DFT results

RPBE gives Ti solute at the Σ9 (114)[11̄0] STGB in fcc Cu (0.92 solute atoms per nm²) (remark: the same calculation in r2SCAN missed its lab check; a lower structure may exist) a minimum segregation energy over all sites, relative to the most stable bulk Cu site (negative if bound) of -0.33 eV.